First-principles data

| compound | symmetry | case | theory | remark | volume per atom [Å³/atom] |
|---|---|---|---|---|---|
| Mg4SrLa | F-43m | - | GGA-PBEsol | - | 29 |
| CuPt2Hf | P4/mmm | - | DFT-LDA | - | 15 |
| Al2CuSe4 | I-42m | - | rMS-RPBEl | - | 24 |
| WTa2Ti | Immm | - | r2SCAN meta-GGA | - | 17 |
| BeCuP | P63mc | - | GGA-PBEsol | - | 13 |
| TaCo2Si2 | Fmmm | - | TM | - | 12 |
| ZrPtPdZn | Imm2 | - | HSEsol | - | 16 |
| Mg2HfO4 | C2/m | - | SevenNet-0 (machine-learned potential) | - | 13 |
| Bi2SnAu3 | Fmmm | - | r2SCAN-L | - | 25 |
| W2MoGeC4 | P3m1 | +1% biaxial strain in the (11-20) plane | r2SCAN meta-GGA | - | 13 |
| Ga3BP4 | P-4m2 | - | GGA-PBEsol | - | 18 |
| AlVNb | Imma | - | GGA-PBEsol | - | 15 |
| SnGaAlMgAs4 | I-4 | at p = 4 GPa | GGA-PBEsol | - | 24 |
| ZrLiRbF6 | P312 | - | r2SCAN meta-GGA | - | 17 |
| CuGaSSe | I212121 | - | GGA-PBEsol | - | 20 |
| Zn2CdS3 | P3m1 | at p = 1.5 GPa | SCAN+rVV10 | - | 21 |
| RbKO | R-3m | - | TPSS | - | 25 |
| InYAg2I6 | R3 | - | GGA-PBEsol | - | 36 |
| TaAgZnIn | P4mm | - | GGA-PBEsol | - | 17 |
| InCu2TlCl6 | R-3 | - | vdW-DF-cx | - | 27 |
| PF5 | P63/mmc | at p = 1.5 GPa | rVV10 | doubtful: two programs disagree under rVV10 | 12 |
| Zn3BeSeTe3 | Cm | - | GGA-PBEsol | - | 25 |
| InGa4P2As3 | R3m | +2.4% biaxial strain in the (0001) plane | GGA-PBEsol | - | 24 |
| CdSrBaAs2 | Cmc21 | biaxially strained by -1% in the (001) plane | GGA-PBEsol | - | 29 |